DFT results

r2SCAN meta-GGA run on ZrGe2Si3N8 (space group Cc, monoclinic), neutral silicon antisite on the germanium site (SiGe) (site 2 of 2), 28-atom cell, from the pure elements finished: formation energy E_f = -2.6 eV
SevenNet-0 (machine-learned potential) run on ordered PbS0.5Se0.25Te0.25 (space group Pm, monoclinic), neutral tellurium vacancy (VTe), 32-atom cell, from the pure elements (remark: doubtful: it includes the strain energy of another functional's geometry) finished: formation energy E_f = 0.8 eV
MACE-MPA-0 (machine-learned potential) run on Co2Pt6Ni(010) surface (space group Fmmm, orthorhombic), 22.5 Å film finished: surface energy per unit area = 1.7 J m-2
MS-PBEl run on HfFeP(100) surface (space group Pnma, orthorhombic), 12.4 Å film finished: vacuum work function = 4.6 eV
HSE06 hybrid DFT run on aluminum, (0001) film, about 14 Å thick, with Ti for the outermost Al finished: net spin moment = 0.6 μ_B/atom
r²SCAN+D3(BJ)+SOC run on CsAuSe2S (space group C2/c), (001) surface, 3.5 Å film (remark: doubtful: it includes the strain energy of another functional's geometry) finished: surface energy per unit area = 0.2 J m-2
DFT (PBEsol) run on SrAl2As2(11-20) surface (space group P63/mmc, hexagonal), 8.0 Å film finished: conduction band minimum below the vacuum level = 3.3 eV
r2SCAN meta-GGA run on Ga4Al2P4SbAs (space group Cmmm, orthorhombic) finished: mean interatomic distance between antimony and its 6 nearest neighbouring atoms = 2.704 Å
HSE06 hybrid DFT run on Mg2MnPd3(10-10) surface (space group P-3m1, trigonal), 7.6 Å film (remark: not the ground state; doubtful: the result may have an error that comes from the set-up or the analysis) finished: maximum local spin moment = 4.526 μ_B
PET-MAD-S 1.6 (machine-learned potential) run on CsTlTe (space group P3m1, trigonal) finished: Voigt–Reuss–Hill shear modulus = 6.20 GPa, Hill-averaged Young's modulus = 16.17 GPa, C11 = 22.87 GPa, C12 = 7.90 GPa, C13 = 11.79 GPa, C33 = 15.81 GPa
DFT (PBEsol) run on SrNi2Si2 (space group I4/mmm, tetragonal) finished: compression modulus = 90 GPa
HSE06 hybrid DFT run on Hf2Mn3Ge(10-10) surface (space group P63/mmc, hexagonal), 12.8 Å film finished: net spin moment = 1.4 μ_B/atom
LAK run on ordered Ta1.5Nb0.5O5 (space group P1, triclinic) finished: calculated largest spacing between adjacent energy levels near the Fermi level = 3.600 eV, calculated occupied-unoccupied gap = 3.600 eV
DFT-LDA run on Ca3NbVO8 (space group Cm, monoclinic) (remark: doubtful: it includes the strain energy of another functional's geometry) finished: formation energy from the elements = -3.2 eV atom⁻¹
N12 run on Zn3Se2Te (space group I-4m2) (remark: doubtful: it includes the strain energy of another functional's geometry) finished: formation energy from the elements = -0.5 eV atom⁻¹
HSE06 hybrid DFT run on Ca3Mg3Pd5AuGa6 (space group C2/m, monoclinic), close pair (remark: doubtful: it includes the strain energy of another functional's geometry) finished: defect–defect interaction energy (negative if attractive) = 0.037 eV
MACE-MPA-0+D3(BJ) (machine-learned potential) run on InGa5Te3Se3 (space group Cm, monoclinic) (remark: without LO-TO splitting) finished: highest optical phonon frequency at Γ = 259 cm⁻¹
HSE06 hybrid DFT run on YPd4Au3 (space group Pmma), Ag substituting for Pd (site 1 of 2), 1 in 16 (remark: doubtful: it includes the strain energy of another functional's geometry) finished: ΔE_sub = 0.6 eV
r2SCAN meta-GGA run on cesium hexafluoroaurate(11-20) surface (space group R-3, rhombohedral), 11.9 Å film finished: conduction band minimum below the vacuum level = 6.3 eV
mBEEF run on Hf5TiC3N3 (space group P3m1), neutral N vacancy (site 3 of 3), 36-atom cell finished: average DOS within approximately ±0.4 eV of the Fermi level = 0.250 states/eV per atom
r2SCAN meta-GGA run on Sr3ScIn12 (space group P4/mmm, tetragonal), neutral strontium vacancy (VSr) (site 2 of 2), 32-atom cell finished: average DOS within approximately ±0.4 eV of the Fermi level = 0.496 states/eV per atom
HSE06 hybrid DFT run on BaN3Cl (space group P21/m, monoclinic) finished: volume = 20 Å³ per atom
r2SCAN meta-GGA run on Ti4FeZn(110) surface (space group P4/mmm, tetragonal), 8.3 Å film (remark: doubtful: it includes the strain energy of another functional's geometry) finished: surface energy per unit area = 2.0 J m-2
HISS run on NbMo3 (space group P4/mmm, tetragonal) finished: average DOS within approximately ±0.4 eV of the Fermi level = 0.378 states/eV per atom
r²SCAN+SOC run on Y3RhGa3Sn2 (space group P-62m) finished: calculated energy gap = 0.0 eV
r2SCAN meta-GGA run on Ti2IrRh(001) surface (space group Cmcm, orthorhombic), 6.4 Å film finished: average DOS within approximately ±0.2 eV of the Fermi level = 0.906 states/eV per atom
r2SCAN meta-GGA run on Ir4Pt5(100) surface (space group I4/mmm, tetragonal), 12.4 Å film finished: surface energy per unit area = 2.3 J m-2
HSE06 hybrid DFT run on KZnP(11-20) surface (space group P-6m2, hexagonal), 6.0 Å film finished: ionisation energy = 4.1 eV
DFT (PBEsol) run on ordered Cu2ZnSi0.5Ge0.5S4 (space group C2, monoclinic) finished: formation energy from the elements = -0.5 eV atom⁻¹
B3LYP+SOC run on strontium stannate (space group Imma, orthorhombic), silicon incorporated on the tin sublattice (SiSn), 8.33% Si finished: calculated largest spacing between adjacent energy levels near the Fermi level = 3.317 eV, calculated occupied-unoccupied gap = 3.317 eV; vs measured: undoped SrSnO3 (Pnma): band gap = 4.16 eV
r2SCAN meta-GGA run on Ir2Ni3Pt9Ag2 (space group I4/mmm) finished: calculated energy gap = 0.0 eV
HSEsol run on CuNi2Ag3Al2 (space group Pmm2, orthorhombic) finished: average DOS within approximately ±0.4 eV of the Fermi level = 0.301 states/eV per atom